Computed values

HSE06 gives CdCr<sub>2</sub>GeO<sub>6</sub> in No. 146 (lattice fixed to that of CdCr<sub>2</sub>SnO<sub>6</sub>) a largest spin moment on one atom of 2.701 μB.
HSE03+SOC gives Ag<sub>2</sub>Se<sub>3</sub> in No. 71 a computed band gap of 0.00 eV.
PBEsol gives PbHg3STe3 in Pmm2 a density of 7.351 g/cm³, a mean distance to the nearest neighbour of 2.725 Å, a lattice constant a of 4.675 Å, a lattice constant b of 9.006 Å, a lattice constant c of 6.566 Å and a mean distance from the Pb site to its 4 nearest neighbours of 2.955 Å.
PET-OMat-S+D3(BJ) (machine-learned potential) predicts that α-Bi<sub>2</sub>SeO<sub>5</sub> (biaxially strained by +3% in the (010) plane) has an energy relative to the unstrained cell of 8.118 meV/atom and a mean in-plane stress, positive in tension of 2.553 GPa.
PBEsol predicts that MoAu5 in P2/m (-1.6% biaxial strain in the (001) plane) has a longest distance from Mo to its first shell of neighbours of 2.891 Å and a strain normal to the (001) plane of 2.588 %.
HSE06 predicts that Ti<sub>4</sub>IrRh<sub>3</sub>As<sub>4</sub> in No. 215 (remark: doubtful: it includes the strain energy of another functional's geometry) has a formation energy of -1.14 eV per atom.
PBEsol+DMFT gives Ni<sub>2</sub>V<sub>2</sub>O<sub>7</sub> in No. 15 (remark: not the ground state) a computed band gap of 2.78 eV.
r²SCAN predicts that monoclinic Hf2TiMoO8 in C2/m, No. 12 has a volume of 11.7 Å³ per atom.
PBEsol gives MgO<sub>4</sub> in No. 10 (remark: doubtful: a missing or small moment may come from starting with too little spin, or none) a formation energy of -0.81 eV per atom.
MACE-MPA-0 (machine-learned potential) predicts that Ni<sub>2</sub>Au<sub>3</sub>CuSn<sub>6</sub> in No. 162 (biaxially strained by +1% in the (0001) plane) has a volume of 21.0 Å³ per atom.
r²SCAN predicts that CdSnBr6 in P3 has a formation energy of -0.90 eV per atom.
Measurements on SrO (Fm-3m) find a band gap of 5.8 eV. sX-LDA gives rocksalt SrO a computed band gap of 4.44 eV.